{"formula": "β-Si3N4(0001) (Cl: 6.0 nm⁻², NH: 6.0 nm⁻²)", "case": "etch step (*N)2(*NH)SiCl + HF(g) + H2O(g) → (*N)2(*NH)SiF + HCl(g) + H2O(g) (HF replacing Cl, with H2O as the proton's relay), 1.50 nm² cell", "xc": "r2SCAN+rVV10", "change in outward dipole moment per cell from the initial surface to the transition state [e Å]": 0.31, "change in outward dipole moment per cell after the reaction step and removal of any gaseous product, relative to the surface before the step [e Å]": 0.00}
{"formula": "(001) surface of monoclinic HfO2, hydroxylated with 7.6 bridging OH per nm²", "case": "reaction O-H* + O-Zr(C5H5)(NMe2)2* → (O)2Zr(C5H5)(NMe2)* + HNMe2 (later ligand exchange; following O-H* + ZrCp(NMe2)3 → O-Zr(C5H5)(NMe2)2* + HNMe2; the grafted Zr is bonded to two O and one OH of the surface), 1.06 nm² cell", "xc": "r2SCAN+rVV10", "change in outward dipole moment per cell from the pre-reaction to the post-reaction surface (any gaseous product removed) [e Å]": -0.07}
{"formula": "chlorine-passivated Si0.5Ge0.5(100)-2×1 surface with a single Cl bonded to every dimer atom", "case": "etch step H(g) → H (on the site's neighbour Si), with the surface's Ge-Si parted (the first reaction of H• near the Ge-Si back bond of (*Si)2(*SiCl)GeCl), near the site: one Si that starts bonded to Si at 2.34, Ge at 2.39, Ge at 2.40 and Ge at 2.40 Å, 1.22 nm² cell", "xc": "r2SCAN+rVV10", "remark": "one random arrangement of the alloy", "change in outward dipole moment per cell from the initial surface to the adsorbed products [e Å]": -0.05}
{"formula": "otherwise H-covered Si(110)", "case": "reaction GeCl3* + H* → GeCl2* + HCl(g) (elimination from an adsorbed fragment; the group's Cl leaves with the other site's H) at two bonded surface atoms (Si-GeCl3 and Si-H), 1.25 nm² cell", "xc": "r2SCAN+rVV10", "remark": "the saddle may be that of another motion", "change in outward dipole moment per cell from the initial surface to the transition state [e Å]": 0.09, "Hirshfeld atomic charge q of the Si reaction center at the transition state [e]": -0.06, "Hirshfeld atomic charge q of the H reaction center at the transition state [e]": 0.02, "Hirshfeld atomic charge q of the Ge reaction center at the transition state [e]": 0.36, "Hirshfeld atomic charge q of the Cl reaction center at the transition state [e]": -0.17}
{"formula": "4H-SiC(000-1) with a monolayer of H (one on each outermost C atom)", "case": "etch step (*Si)3CH + HF(g) + H2O(g) → (*Si)3CF + H2(g) + H2O(g) (HF replacing H, with H2O as the proton's relay), 0.98 nm² cell", "xc": "r2SCAN+rVV10", "remark": "on the hexagonally stacked one of this polytype's two terraces", "change in outward dipole moment per cell after the reaction step and removal of any gaseous product, relative to the surface before the step [e Å]": -0.23}
{"formula": "SnO2(110) (rutile, P4_2/mnm, clean surface)", "case": "etch step Br2(g) → Br (on 1 O) + Br (on 1 Sn) (Br2 breaking its Br-Br bond), 1.29 nm² cell", "xc": "r2SCAN+rVV10", "remark": "may be too low, as electrons may enter the slab's coarsely sampled conduction band; sensitive to the slab's thickness", "change in outward dipole moment per cell from the initial surface to the transition state [e Å]": 0.06}
{"formula": "Ge(110), with one H on each top Ge atom", "case": "etch step (*Ge)(*GeH)GeCl2 + HCl(g) → (*GeH)GeCl3 + *GeH (HCl breaking the Ge-Ge back bond; once the site has reacted with 1 HCl), 1.36 nm² cell", "xc": "r2SCAN+rVV10", "remark": "the group breaks off before the etchant binds", "change in outward dipole moment per cell from the initial surface to the transition state [e Å]": 0.15, "Hirshfeld atomic charge q(Cl) of the reacting atom at the TS [e]": -0.04, "Hirshfeld atomic charge q(H) of the reacting atom at the TS [e]": 0.06}
{"formula": "fluorinated monoclinic-phase ZrO2(-111), surface F density 18.0 nm⁻²", "case": "etch step *ZrF4 + HCl(g) → *ZrF4-Cl + H (on 1 O), where Cl is shared with Zr (HCl splitting its H-Cl bond), at a site with one Zr that starts bonded to O at 1.97, O at 1.99, O at 2.24, F at 2.02, F at 2.07, F at 2.16 and F at 2.36 Å, 1.33 nm² cell", "xc": "r2SCAN+rVV10", "remark": "the product is barely a minimum; the surface is metastable, as it has a lower form", "change in outward dipole moment per cell from the initial surface to the adsorbed products [e Å]": 0.00}
{"formula": "hydroxylated α-Al2O3(0001) surface with 15.3 nm⁻² of bridging OH", "case": "reaction O-H* + AlHMe2 → O-AlMe2* + H2 (first ligand exchange), 1.37 nm² cell", "xc": "r2SCAN+rVV10", "remark": "other bonds change too", "change in outward dipole moment per cell from the initial surface to the transition state [e Å]": -0.52, "energy of the slab's highest occupied state with respect to vacuum after reaction and desorption of any gaseous byproduct [eV]": -5.79, "lowest unoccupied energy level of the product slab with respect to vacuum, without any gaseous by-product [eV]": -0.93, "change in outward dipole moment per cell from the pre-reaction to the post-reaction surface (any gaseous product removed) [e Å]": -0.44}
{"formula": "(10-10)-oriented AlN with one Al–OH bond per surface Al and one N–H bond per surface N", "case": "etch step *Al + *OH + HCl(g) + H2O(g) → *Al-Cl + H2O(g) + H2O(g) (HCl turning OH into H2O, with H2O as the proton's relay), 0.93 nm² cell", "xc": "r2SCAN+rVV10", "remark": "the surface is metastable, as it has a lower form", "change in outward dipole moment per cell after the reaction step and removal of any gaseous product, relative to the surface before the step [e Å]": -0.17}
{"formula": "α-cristobalite SiO2(101) with 4.9 single silanols per nm²", "case": "reaction Ga-O-H* + SiH3(NiPr2) → Ga-O-SiH3* + HNiPr2 (next cycle's ligand exchange; following O-H* + GaMe3 → O-GaMe2* + CH4 and then O-GaMe2* + H2O → O-GaMe(OH)* + CH4 and then O-GaMe(OH)* + H2O → O-Ga(OH)2* + CH4; the grafted Ga is bonded to one O and one OH of the surface), 1.63 nm² cell", "xc": "r2SCAN+rVV10", "remark": "the reference surface relaxed to a lower form; the starting fragment isn't quite the equation's", "change in outward dipole moment per cell from the pre-reaction to the post-reaction surface (any gaseous product removed) [e Å]": -0.19}